Task: estimate the r²SCAN result for ScMg2Hf (P4mm).
Answer: N(E_F) with SOC 0.38 per eV per atom and E_coh with spin-orbit coupling 3.40 eV/atom

Q: What does r²SCAN give for TlBa2CuHgO5 (I4mm)?
A: The E_f is -1.55 eV/atom.

Task: estimate the r²SCAN result for VAs2 (C2/m).
Answer: number of electrons in occupied 3d states per V atom 4.0, E_F-referenced center of mass of the occupied V 3d partial DOS -1.94 eV, number of electrons in occupied 4s states per As atom 1.7, E_F-referenced center of mass of the occupied As 4s partial DOS -11.12 eV, number of electrons in occupied 4p states per As atom 3.4 and E_F-referenced center of mass of the occupied As 4p partial DOS -3.65 eV

Q: What does HSE06 give for LiIn5O8 (F-43m)?
A: The calculated lowest direct bandgap is 2.47 eV and the calculated fundamental gap including spin–orbit effects is 2.47 eV.

Task: estimate the r2SCAN with spin–orbit coupling result for La6PtO12 (R-3).
Answer: orbital magnetic moment of platinum with spins along [0.80 1 0.11] 0.221 Bohr magnetons and orbital magnetic moment of platinum with spins along [0.53 −0.43 1] 0.164 Bohr magnetons

Task: estimate the r2SCAN+rVV10 result for C24H24F6PS16 (P-1).
Answer: NN C–H separation 1.09 Å, minimum C–C interatomic distance 1.36 Å, NN P–F separation 1.62 Å and NN C–S separation 1.74 Å

Q: What does r²SCAN give for Fe2IrCu (Cmmm)?
A: The number of electrons in occupied 3d states per Fe atom is 6.6, the E_F-referenced center of mass of the occupied Fe 3d partial DOS is -3.50 eV, the number of electrons in occupied 5d states per Ir atom is 8.1, the E_F-referenced center of mass of the occupied Ir 5d partial DOS is -3.58 eV, the number of electrons in occupied 3d states per Cu atom is 9.7 and the E_F-referenced center of mass of the occupied Cu 3d partial DOS is -3.28 eV.

Q: What does r²SCAN give for Li3InPu3S8 (R-3m)?
A: The Pu spin moment magnitude (with SOC) is 4.32 Bohr magnetons and the total spin moment M_spin with spin–orbit coupling (SOC) is 13.56 μB per formula unit.

Task: estimate the r2SCAN+U result for CsAg2CeBr6 (R3).
Answer: calculated E_gap 2.03 eV

Task: estimate the r²SCAN result for ordered Cu3In0.5Al0.5 (Pmm2).
Answer: L* (CIELAB colour) 86, CIELAB a* (+ red, − green) 5, colour coordinate b* 35 and C* 35

Q: What does r²SCAN give for Ca6Al2NF (Fm-3m)?
A: The electronic DOS at the Fermi energy is 0.66 per eV per atom.

Task: estimate the r²SCAN result for La2Cu5Al12 (R-3m).
Answer: ε_1 at 633 nm -17 and Im(ε) at 633 nm 29

Q: What does r²SCAN give for Mn2Co6C (Fm-3m)?
A: The L* (CIELAB colour) is 77, the CIELAB a* (+ red, − green) is 2, the colour coordinate b* is -6 and the C* is 7.

Q: What does r²SCAN give for ψ-Au3In2 (remark: elastically unstable)?
A: The 11 component of the elastic stiffness tensor in Voigt notation is 111 GPa, the 12 component of the elastic stiffness tensor in Voigt notation is 104 GPa, the 13 component of the elastic stiffness tensor in Voigt notation is 66.9 GPa, the 33 component of the elastic stiffness tensor in Voigt notation is 125 GPa, the 44 component of the elastic stiffness tensor in Voigt notation is 26.8 GPa and the 14 component of the elastic stiffness tensor in Voigt notation is -14.2 GPa.

Task: estimate the r²SCAN result for HfNbCAs (P63mc).
Answer: volume per atom 15.0 Å³/atom

Q: What does r2SCAN+rVV10 give for MoSeS (P-6m2)?
A: The ∂E_g/∂p is -26.9 meV/GPa, the calculated band-gap deformation potential dE_g/d ln V is 1.07 eV, the calculated direct-gap volume deformation potential a_V is -1.55 eV and the K is 39.8 GPa.